RPBE//rev-vdW-DF2 run on the reaction IrO(acac)* → Ir(acac)* + O* on Ir(111), acac: acetylacetonate (remark: the top lies below the separated reactants or products) finished: activation barrier from the adsorbed reactant = 0.30 eV
optB88-vdW//rev-vdW-DF2 run on CH₃CH(CH₂)OH* → CH₃C(CH₂)OH* + H* on Ru(0001) (remark: the same calculation in rev-vdW-DF2 missed its lab check) finished: activation barrier from the adsorbed reactant = 0.53 eV
rev-vdW-DF2 run on the reaction CH3C(O)2CHC(CH3)O* → acac* + O* on Mo(111), acac: acetylacetonate (remark: this method missed its lab check) finished: activation barrier from the adsorbed reactant = 0.41 eV
optB88-vdW//rev-vdW-DF2 run on surface reaction CH₂NC* → CHNC* + H* on the Si-terminated IrSi(011) surface (axes b < a < c) (remark: the same calculation in rev-vdW-DF2 missed its lab check) finished: activation barrier from the adsorbed reactant = 1.15 eV
r2SCAN+rVV10//rev-vdW-DF2 run on CHCHC* → CCHC* + H* on Co(0001) (remark: the same calculation in rev-vdW-DF2 missed its lab check) finished: activation barrier from the adsorbed reactant = 0.86 eV
optB88-vdW//rev-vdW-DF2 run on the reaction Cu(hfac)(cod)* → Cu(CF3C(O)CC(CF3)O)(cod)* + H* on Cu(111), cod: 1,5-cyclooctadiene, hfac: hexafluoroacetylacetonate (remark: the same calculation in rev-vdW-DF2 missed its lab check; only an estimate, as no saddle converged) finished: activation barrier from the adsorbed reactant = 1.31 eV, energy of the transition state relative to the gas-phase reactant = -0.04 eV
optB88-vdW//rev-vdW-DF2 run on reaction AlCpCl2* → AlCpCl* + Cl* on Al/Ir-terminated IrAl(110) (remark: the same calculation in rev-vdW-DF2 missed its lab check; the saddle has no imaginary mode on a rigid slab) finished: activation barrier from the adsorbed reactant = 0.40 eV, energy of the transition state relative to the gas-phase reactant = -2.52 eV
r2SCAN+rVV10//rev-vdW-DF2 run on surface reaction CHCHCHCHCH* → CHCHCCHCH* + H* on the Si-terminated PtSi(011) surface (axes b < a < c) (remark: the same calculation in rev-vdW-DF2 missed its lab check) finished: activation barrier from the adsorbed reactant = 0.84 eV
rev-vdW-DF2 run on reaction HMe-amd* → Me-amd* + H* on Ni(111), HMe-amd: N,N'-dimethylacetamidine, Me-amd: N,N'-dimethylacetamidinate (remark: this method missed its lab check) finished: activation barrier from the adsorbed reactant = 0.58 eV, energy of the transition state relative to the gas-phase reactant = -1.04 eV
rev-vdW-DF2 run on the reaction CH3Br* → CH3* + Br* on Al/Sc-terminated Al3Sc(111) (remark: this method missed its lab check) finished: activation barrier from the adsorbed reactant = 0.44 eV, energy of the transition state relative to the gas-phase reactant = -0.22 eV
r2SCAN+rVV10//rev-vdW-DF2 run on reaction Al(CH3CH(CH2)CH3)2(CH3CH(CH3)O)* → Al(CH3CH(CH2)CH3)2* + CH3CH(CH3)O* on Al-terminated γ-TiAl(110) (remark: the same calculation in rev-vdW-DF2 missed its lab check; the slab's lower magnetic state isn't used) finished: activation barrier from the adsorbed reactant = 0.87 eV, energy of the transition state relative to the gas-phase reactant = -1.40 eV
optB88-vdW//rev-vdW-DF2 run on Al(CH₃)₂F(a) → Al(CH₃)F(a) + CH₃(a), NiAl(110), Al/Ni termination (remark: the same calculation in rev-vdW-DF2 missed its lab check) finished: activation barrier from the adsorbed reactant = 0.29 eV, energy of the transition state relative to the gas-phase reactant = -1.06 eV